[DFT-r2SCAN] V-W-Mo compound VWMo3 (Cmcm, #63): mean Bader basin volume (V) = 10.9 Å³, mean Bader basin volume (W) = 16.7 Å³, mean Bader basin volume (Mo) = 16.1 Å³
[DFT-r2SCAN] CCs2O3 (P6_3/mmc, #194): mean Bader basin volume (Cs) = 35.5 Å³, mean Bader basin volume (C) = 3.5 Å³, mean Bader basin volume (O) = 18.1 Å³
[DFT-r2SCAN] Rh-Pd-Pt compound Rh4PdPt5 (P4/mmm, #123): mean Bader basin volume (Rh) = 13.5 Å³, mean Bader basin volume (Pd) = 14.1 Å³, mean Bader basin volume (Pt) = 15.8 Å³
[DFT-r2SCAN] Y2Co3 (Cmce): mean Bader basin volume (Y) = 16.1 Å³, mean Bader basin volume (Co) = 19.4 Å³
[DFT-r2SCAN] Hf4C2BiTe (P-6m2): mean Bader basin volume (Hf) = 13.6 Å³, mean Bader basin volume (C) = 15.2 Å³, mean Bader basin volume (Bi) = 30.0 Å³, mean Bader basin volume (Te) = 27.7 Å³
[r²SCAN+rVV10] C12H28B10Si2 (C2/m, #12): mean Bader basin volume (Si) = 4.4 Å³, mean Bader basin volume (B) = 5.7 Å³, mean Bader basin volume (C) = 14.6 Å³, mean Bader basin volume (H) = 8.6 Å³
[r²SCAN+rVV10] Ag2AlAsSe4 (I-4, #82): mean Bader basin volume (Ag) = 23.6 Å³, mean Bader basin volume (Al) = 6.5 Å³, mean Bader basin volume (As) = 22.6 Å³, mean Bader basin volume (Se) = 32.8 Å³
[r²SCAN+rVV10] Br6Na2RbSb (R3, #146): mean Bader basin volume (Rb) = 29.1 Å³, mean Bader basin volume (Na) = 9.6 Å³, mean Bader basin volume (Sb) = 21.2 Å³, mean Bader basin volume (Br) = 42.4 Å³
[DFT-r2SCAN] Ti6TaRh5 (Immm): mean Bader basin volume (Ti) = 9.8 Å³, mean Bader basin volume (Ta) = 19.4 Å³, mean Bader basin volume (Rh) = 20.4 Å³
[DFT-r2SCAN] molybdenum boride Mo3B (Cmcm, #63): mean Bader basin volume (Mo) = 14.3 Å³, mean Bader basin volume (B) = 9.6 Å³
[DFT-r2SCAN] Cd2O17P6 (P2_1/c, #14): mean Bader basin volume (Cd) = 14.5 Å³, mean Bader basin volume (P) = 2.9 Å³, mean Bader basin volume (O) = 16.7 Å³
[r²SCAN+U] lithium cobalt manganese oxide Li4CoMnO6 (C2, #5): mean Bader basin volume (Li) = 2.8 Å³, mean Bader basin volume (Co) = 6.6 Å³, mean Bader basin volume (Mn) = 6.5 Å³, mean Bader basin volume (O) = 12.2 Å³
[DFT-r2SCAN] MgAgAu2 (Fm-3m): mean Bader basin volume (Mg) = 5.7 Å³, mean Bader basin volume (Ag) = 16.6 Å³, mean Bader basin volume (Au) = 23.8 Å³
[DFT-r2SCAN] LaAlIrO6 (P-31c): mean Bader basin volume (La) = 19.1 Å³, mean Bader basin volume (Al) = 3.2 Å³, mean Bader basin volume (Ir) = 10.6 Å³, mean Bader basin volume (O) = 13.8 Å³
[DFT-r2SCAN] LaUZn2Sb2O2 (P4mm): mean Bader basin volume (La) = 20.3 Å³, mean Bader basin volume (U) = 21.2 Å³, mean Bader basin volume (Zn) = 15.8 Å³, mean Bader basin volume (Sb) = 33.6 Å³, mean Bader basin volume (O) = 13.2 Å³
[r²SCAN+U] Ba4CrLaO15Ti4 (Cmmm, #65): mean Bader basin volume (Ba) = 20.2 Å³, mean Bader basin volume (La) = 17.7 Å³, mean Bader basin volume (Cr) = 7.5 Å³, mean Bader basin volume (Ti) = 6.8 Å³, mean Bader basin volume (O) = 12.0 Å³
[DFT-r2SCAN] Fe-Ni-Rh compound Fe3Ni12Rh (P4/mmm, #123): mean Bader basin volume (Fe) = 10.2 Å³, mean Bader basin volume (Ni) = 11.0 Å³, mean Bader basin volume (Rh) = 14.3 Å³
[r²SCAN+rVV10] thallium silver uranium sulfide TlAgUS3 (Cmcm, #63): mean Bader basin volume (Tl) = 28.9 Å³, mean Bader basin volume (Ag) = 18.7 Å³, mean Bader basin volume (U) = 19.4 Å³, mean Bader basin volume (S) = 26.4 Å³
[DFT-r2SCAN] Sr-Mg-Pd compound Sr3MgPd8 (R3m, #160): mean Bader basin volume (Sr) = 17.4 Å³, mean Bader basin volume (Mg) = 8.1 Å³, mean Bader basin volume (Pd) = 21.6 Å³
[DFT-r2SCAN] TaWSi (Pnma): mean Bader basin volume (Ta) = 14.5 Å³, mean Bader basin volume (W) = 16.6 Å³, mean Bader basin volume (Si) = 15.0 Å³
[r²SCAN+U] Cr3O8P2 (P-1, #2): mean Bader basin volume (Cr) = 12.1 Å³, mean Bader basin volume (P) = 2.7 Å³, mean Bader basin volume (O) = 14.1 Å³
[r²SCAN+rVV10] Cl2GeNd2 (P-3m1, #164): mean Bader basin volume (Nd) = 20.9 Å³, mean Bader basin volume (Ge) = 34.6 Å³, mean Bader basin volume (Cl) = 32.0 Å³
[r²SCAN+U] potassium cerium vanadium oxide K4Ce3VO8 (R-3m, #166): mean Bader basin volume (K) = 18.8 Å³, mean Bader basin volume (Ce) = 17.2 Å³, mean Bader basin volume (V) = 12.3 Å³, mean Bader basin volume (O) = 15.8 Å³
[DFT-r2SCAN] Hf6CuZn5 (Immm): mean Bader basin volume (Hf) = 16.4 Å³, mean Bader basin volume (Cu) = 17.9 Å³, mean Bader basin volume (Zn) = 18.7 Å³
[DFT-r2SCAN] MnPd3Pt (Cmcm): mean Bader basin volume (Mn) = 10.4 Å³, mean Bader basin volume (Pd) = 15.8 Å³, mean Bader basin volume (Pt) = 17.4 Å³
[r²SCAN+rVV10] RaCa2As2 (P-3m1): mean Bader basin volume (Ra) = 34.6 Å³, mean Bader basin volume (Ca) = 16.4 Å³, mean Bader basin volume (As) = 50.8 Å³
[DFT-r2SCAN] Co-Pd compound CoPd2 (Pnma, #62): mean Bader basin volume (Co) = 11.0 Å³, mean Bader basin volume (Pd) = 15.4 Å³
[r²SCAN+rVV10] C26H18Br4CuN4O2 (P-1): mean Bader basin volume (N) = 13.9 Å³, mean Bader basin volume (H) = 5.9 Å³, mean Bader basin volume (Cu) = 12.1 Å³, mean Bader basin volume (C) = 9.7 Å³, mean Bader basin volume (O) = 13.9 Å³, mean Bader basin volume (Br) = 38.9 Å³
[DFT-r2SCAN] CaSc4S6 (Cmcm): mean Bader basin volume (Ca) = 13.2 Å³, mean Bader basin volume (Sc) = 10.5 Å³, mean Bader basin volume (S) = 26.9 Å³
[r²SCAN+rVV10] Rb4OF2 (Pbam): mean Bader basin volume (Rb) = 26.4 Å³, mean Bader basin volume (O) = 20.2 Å³, mean Bader basin volume (F) = 18.4 Å³
[r²SCAN+rVV10] C9H7ClO2 (P2_1/c, #14): mean Bader basin volume (C) = 8.4 Å³, mean Bader basin volume (H) = 5.9 Å³, mean Bader basin volume (O) = 16.8 Å³, mean Bader basin volume (Cl) = 29.0 Å³
[DFT-r2SCAN] V-Rh compound V15Rh (Pm-3m, #221): mean Bader basin volume (V) = 12.8 Å³, mean Bader basin volume (Rh) = 20.1 Å³